DFT results

BEEF-vdW + harmonic transition-state theory on rescaled rev-vdW-DF2 geometries and vibrations run on S out-diffusion at Si-terminated ZrSi₂(021), lattice axes ordered c < a < b, 1.6 S/nm², outward from the preferred site in the top 2.58 Å to the preferred surface site (remark: not checked against measurements; metastable, as a structure with a displaced host atom lies over 1 eV lower) finished: log₁₀ k (T = 200 °C, k in s⁻¹) = 10.3, log₁₀ k (T = 300 °C, k in s⁻¹) = 10.7, log₁₀ k (T = 400 °C, k in s⁻¹) = 11.1